Compound; Case; Functional; Remark; Result
amorphous TiO2 with 4.1 OH per nm²; "bis(ethylcyclopentadienyl)ruthenium adsorbed on a full inhibitor layer of butanethiol (bound by BuSH + OH* → C4H9S* + H2O; 2.7 per nm²), 1.46 nm² cell"; transition-state theory on HSE06-D3(BJ)//r²SCAN+rVV10; "not checked against measurements; one patch of a glass that a learned potential made; with estimated vibrations"; "Arrhenius activation energy for molecular desorption (250 °C) 0.82 eV; log10 of the rate constant for non-dissociative desorption in s⁻¹ at 150 °C 8.5; log10 of the rate constant for non-dissociative desorption in s⁻¹ at 250 °C 10.3; log10 of the rate constant for non-dissociative desorption in s⁻¹ at 350 °C 11.6"
Si-CH3-terminated amorphous SiO2 (4.1 groups per nm²); methoxo(methyl)bis(methylcyclopentadienyl)hafnium adsorbed, surface cell area 1.45 nm²; transition-state theory on r²SCAN+rVV10; "not checked against measurements; one patch of a glass that a learned potential made; the slab may have a lower form"; "Arrhenius activation energy for molecular desorption (250 °C) 0.61 eV; lg(A/s⁻¹) for desorption of the undissociated molecule, T = 250 °C 18.4; log10 of the rate constant for non-dissociative desorption in s⁻¹ at 150 °C 11.0; log10 of the rate constant for non-dissociative desorption in s⁻¹ at 250 °C 12.4"